{"formula": "Au₂SnS₃", "sg": "Cc, No. 9", "case": "neutral vacant Au site (site 2 of 2), 36-site supercell, all Δμ = 0 relative to the elemental phases", "xc": "r2SCAN", "formation energy [eV]": 1.12}
{"formula": "In4PAsSb2", "sg": "P3m1", "case": "neutral Sb-on-As antisite, under -0.75% of biaxial strain in the (0001) plane (on the ordered crystal's own axes), 32-atom cell, from the pure elements", "xc": "r²SCAN+rVV10", "remark": "doubtful: it includes the strain energy of another functional's geometry", "formation energy [eV]": 0.43}
{"formula": "AlB2-type HfB2", "sg": "P6/mmm", "case": "neutral Hf vacancy, 24-atom cell, Hf-rich", "xc": "PBEsol", "formation energy [eV]": 5.90}
{"formula": "cubic double perovskite Ba₂NaOsO₆", "case": "neutral vacant Ba site, 30-site supercell, all Δμ = 0 relative to the elemental phases", "xc": "PBE", "remark": "doubtful", "formation energy [eV]": 5.69}
{"formula": "magnesium titanate", "sg": "C2/m, No. 12", "case": "neutral vacant O site (4-fold site), 30-site supercell, all Δμ = 0 relative to the elemental phases", "xc": "PBEsol", "formation energy [eV]": 5.67}
{"formula": "orthorhombic chromium monoboride", "case": "neutral Cr-on-B antisite, Cr-rich limit, 24-atom supercell", "xc": "r2SCAN", "formation energy [eV]": 4.19}
{"formula": "CrB-type nickel monoboride", "case": "neutral interstitial H, B-rich limit, 24-atom supercell", "xc": "LDA", "remark": "doubtful: it includes the strain energy of another functional's geometry", "formation energy [eV]": 0.88}
{"formula": "tin carbide", "sg": "P6₃mc, No. 186", "case": "neutral interstitial Li, Sn-rich limit, 48-atom supercell", "xc": "PBE+D3(BJ)", "remark": "doubtful: it includes the strain energy of another functional's geometry", "formation energy [eV]": 1.14}